Computed values

the reaction CH3CH(CH3)OH* → CH3CH(CH3)O* + H* on Rh(111) precovered with 1.9 acac per nm², 1.57 nm² cell, acac: acetylacetonate
functional: harmonic transition-state theory on optB88-vdW//rev-vdW-DF2
remark: the same calculation in rev-vdW-DF2 missed its lab check on clean surfaces' barriers; the barrier may be too high, as the path starts above the reactants' lowest state; may be too fast, as any rise to the separated fragments isn't counted
log10 of the forward rate constant in s⁻¹ (200 °C): 3.0
log10 of the forward rate constant in s⁻¹ (300 °C): 4.7
log10 of the forward rate constant in s⁻¹ (400 °C): 6.0

adsorbed NiHCl + adsorbed H → adsorbed NiCl + adsorbed H₂ on Al-terminated Ni₂Al₃(101̄1)
functional: harmonic transition-state theory on rev-vdW-DF2
remark: this method missed its lab check on barriers; the saddle is only one stage's, and another may be higher; DFT didn't follow the whole path
log10 of the forward rate constant in s⁻¹ (200 °C, per site at unit coverages): 5.2
log10 of the forward rate constant in s⁻¹ (300 °C, per site at unit coverages): 6.7
log10 of the forward rate constant in s⁻¹ (400 °C, per site at unit coverages): 7.7
log10 of the backward rate constant in s⁻¹ (300 °C, per site at unit coverages): 10.0

reaction Ni(dmap)* → Ni(CH3N(CH3)CH2C(CH3)O)* + H* on Al-terminated NiAl(100), dmap: 1-dimethylamino-2-propoxide
functional: harmonic transition-state theory on r2SCAN+rVV10//rev-vdW-DF2
remark: the same calculation in rev-vdW-DF2 missed its lab check on barriers; the barrier may be too low, as DFT didn't follow the whole path
log10 of the forward rate constant in s⁻¹ (200 °C): 0.2
log10 of the forward rate constant in s⁻¹ (300 °C): 2.6
log10 of the forward rate constant in s⁻¹ (400 °C): 4.3
log10 of the backward rate constant in s⁻¹ (300 °C, per site at unit coverages): 3.4

reaction Al(CH3CH(CH2)CH3)(dmap)* → Al(CH3CH(CH2)CH3)* + dmap* on Al/Cu-terminated η2-CuAl(001) (axes b < c < a), dmap: 1-dimethylamino-2-propoxide
functional: harmonic transition-state theory on optB88-vdW//rev-vdW-DF2
remark: the same calculation in rev-vdW-DF2 missed its lab check on barriers; DFT didn't follow the whole path
log10 of the forward rate constant in s⁻¹ (200 °C): -1.8
log10 of the forward rate constant in s⁻¹ (300 °C): 0.8
log10 of the forward rate constant in s⁻¹ (400 °C): 2.6
log10 of the backward rate constant in s⁻¹ (300 °C, per site at unit coverages): 4.1

the reaction Mo(PhMe)2* + O* → Mo(cyclo[C(CH2)CHCHCHCHCH])(PhMe)* + OH* on Mo(110) precovered with 9.1 O per nm², 1.75 nm² cell
functional: harmonic transition-state theory on optB88-vdW//rev-vdW-DF2
remark: the same calculation in rev-vdW-DF2 missed its lab check on clean surfaces' barriers; includes a transfer of charge that depends on the cell, and is probably overstated; the barrier may be too high, as the path starts above the reactants' lowest state; may be too fast, as any rise to the separated fragments isn't counted
log10 of the forward rate constant in s⁻¹ (200 °C, per site at unit coverages): -8.2
log10 of the forward rate constant in s⁻¹ (300 °C, per site at unit coverages): -4.7
log10 of the forward rate constant in s⁻¹ (400 °C, per site at unit coverages): -2.3

reaction CoCp(CO)2* → Co(CO)2* + (Cp)* on Co/Si-terminated CoSi(100) precovered with 14.1 Si per nm², surface cell area 1.56 nm²
functional: harmonic transition-state theory on rev-vdW-DF2
remark: this method missed its lab check on clean surfaces' barriers; the surface itself rearranges; the barrier may be too high, as the path starts above the reactants' lowest state; DFT didn't follow the whole path; may be too fast, as any rise to the separated fragments isn't counted
log10 of the forward rate constant in s⁻¹ (200 °C): 8.3
log10 of the forward rate constant in s⁻¹ (300 °C): 9.3
log10 of the forward rate constant in s⁻¹ (400 °C): 9.9

breakdown of SiH₃SiHSiH₂ already adsorbed on Co/Si-terminated CoSi₂(110) into SiH₃SiH* and SiH₂*
functional: harmonic transition-state theory on RPBE//rev-vdW-DF2
remark: the saddle has no imaginary mode on a rigid slab; the barrier may be too low, as DFT didn't follow the whole path
log10 of the forward rate constant in s⁻¹ (200 °C): 9.9
log10 of the forward rate constant in s⁻¹ (300 °C): 10.4
log10 of the forward rate constant in s⁻¹ (400 °C): 10.9
log10 of the backward rate constant in s⁻¹ (300 °C, per site at unit coverages): 6.1

reaction Zr(CH3O)(MeCp)2* → Zr(MeCp)2* + CH3O* on Al-terminated D023-ZrAl3(110)
functional: harmonic transition-state theory on rev-vdW-DF2
remark: this method missed its lab check on barriers; the barrier may be far too high, as the path may not begin at the reactant's lowest pose
log10 of the forward rate constant in s⁻¹ (200 °C): 1.1
log10 of the forward rate constant in s⁻¹ (300 °C): 3.3
log10 of the forward rate constant in s⁻¹ (400 °C): 4.9
log10 of the backward rate constant in s⁻¹ (300 °C, per site at unit coverages): 3.0

reaction AlH3(N(CH3)3)* → AlH3* + N(CH3)3* on Ru(0001) precovered with 3.1 Me-amd per nm², 1.59 nm² cell, Me-amd: N,N'-dimethylacetamidinate
functional: harmonic transition-state theory on r2SCAN+rVV10//rev-vdW-DF2
remark: the same calculation in rev-vdW-DF2 missed its lab check on clean surfaces' barriers; the barrier may be too high, as the path starts above the reactants' lowest state; may be too fast, as any rise to the separated fragments isn't counted
log10 of the forward rate constant in s⁻¹ (200 °C): 4.2
log10 of the forward rate constant in s⁻¹ (300 °C): 5.8
log10 of the forward rate constant in s⁻¹ (400 °C): 7.0
log10 of the reaction probability per collision from the gas (300 °C, if the layer doesn't block it): 0.0

SiFI₃* dissociation to SiFI₂* and I* on C54-phase TiSi₂(131) with mixed Si/Ti termination (indexed with a < b < c)
functional: harmonic transition-state theory on optB88-vdW//rev-vdW-DF2
remark: the same calculation in rev-vdW-DF2 missed its lab check on barriers; an adsorbate has partly split; close to its periodic image, so may depend on the cell's size; it probably has a faster way to split; no saddle, as the path falls straight to the products
log10 of the forward rate constant in s⁻¹ (200 °C): 13.0
log10 of the forward rate constant in s⁻¹ (300 °C): 13.1
log10 of the forward rate constant in s⁻¹ (400 °C): 13.1

reaction Ir(cod)(Cp)* → Ir(cod)* + (Cp)* on Ir(111) precovered with 5.6 NH per nm², 1.61 nm² cell, cod: 1,5-cyclooctadiene
functional: harmonic transition-state theory on RPBE//rev-vdW-DF2
remark: the layer has a lower arrangement that the search missed; the search may have missed a lower arrangement of the layer; the saddle is mainly another motion than the bond's breaking; may be too fast, as any rise to the separated fragments isn't counted; the reactant is unbound in this method, so this means little
log10 of the forward rate constant in s⁻¹ (200 °C): -13.4
log10 of the forward rate constant in s⁻¹ (300 °C): -8.8
log10 of the forward rate constant in s⁻¹ (400 °C): -5.5

elementary step Si₃H₈* → SiH₃SiHSiH₃* + H* on tetragonal WSi₂(112) (Si termination) with N(CH₃)₂ pre-adsorbed at 4.0 per nm², surface cell area 1.24 nm²
functional: harmonic transition-state theory on rev-vdW-DF2
remark: this method missed its lab check on clean surfaces' barriers
log10 of the forward rate constant in s⁻¹ (200 °C): -0.8
log10 of the forward rate constant in s⁻¹ (300 °C): 1.2
log10 of the forward rate constant in s⁻¹ (400 °C): 2.6
log10 of the backward rate constant in s⁻¹ (300 °C, per site at unit coverages): 0.9
log10 of the reaction probability per collision from the gas (300 °C, if the layer doesn't block it): -12.0